Within r²SCAN+SOC, a neutral Sc interstitial in Sc2ZrGaN (space group P4/mmm) (40-atom cell, from the pure elements) (remark: doubtful: it includes the strain energy of another functional's geometry) is found to have a formation energy E$_{f}$ of 4.65 eV.
Within HSE12, the Sr$_{2}$SbBr(11$\bar{2}$0) surface (space group #166) (d$_{slab}$ = 7.1 Å) is found to have an IP of 3.86 eV.